HSE06 run on CrPd8 (I4/mmm), spins alternating (110) planes (remark: doubtful: it includes the strain energy of another functional's geometry) finished: energy relative to the ferromagnetic start = -21.29 meV per Cr atom
LAK run on tetragonal VTiO₄ (I4̄m2), +1.5% equibiaxial strain in (001) finished: density of states within about 0.2 eV of the Fermi level = 0.546 states/eV per atom, spin polarisation near the Fermi level = 100 %, largest spin moment on one atom = 1.054 μB
LDA run on Cu4NiSn (C2), on the lattice of Cu4AuSn finished: density of states within about 0.2 eV of the Fermi level = 0.429 states/eV per atom
r2SCAN run on rhombohedral BiScS₃ (R3c), -2% equibiaxial strain in (0001) finished: mean electron mass = 0.67 electron masses
PBEsol run on orthorhombic CoIrRu (Pmm2) finished: energy of formation = 0.1 eV per atom
WC run on FeCuC5N6O (I4mm), +1.6% biaxial strain in the (110) plane, other dimensions held finished: calculated band gap = 0.9 eV
rev-vdW-DF2 run on triclinic ZrS₂I₂ (P1̄), +1% equibiaxial strain in (001) finished: volume = 31 Å³ per atom
PBEsol run on TiFePd2 (I4/mmm) finished: density of states within about 0.2 eV of the Fermi level = 0.694 states/eV per atom, mean Fermi velocity = 3.603 10⁵ m/s, spin polarisation near the Fermi level = -45.20 %, shear modulus (Hill average) = 89.50 GPa, Young's modulus (Hill average) = 232.2 GPa, elastic constant C11 = 254.8 GPa
OFR2 run on tetragonal Cu₉Mn₂Sb (P4/mmm) finished: volume = 13 Å³ per atom
LDA run on Ge3SSe3Te2 (P3m1) finished: density of states within about 0.2 eV of the Fermi level = 0.488 states/eV per atom
EAM (force field) run on TaNi7 (P-6m2) finished: lowest optical phonon at the zone centre (negative if imaginary) = 117.9 cm⁻¹
PBEsol run on monoclinic NaCN (Cc), external pressure of 0.5 GPa finished: volume = 16 Å³ per atom